Calculated properties

crystal & symmetry & case & method & net magnetic moment μ [μ_B/atom] \\
\hline
CoBr2 & P-3m1 & sheet, 4 layers & DFT (LDA) & 1.0 \\
Pr2Fe2O3Se2 & I4/mmm, #139 & - & HSEsol & 1.3 \\
MoInO4 & P21/c, #14 & - & hybrid DFT (HSE06) & 0.2 \\
Rh & - & (0001) film, about 13 Å thick, with Ni for the outermost Rh & DFT (r2SCAN) & 0.5 \\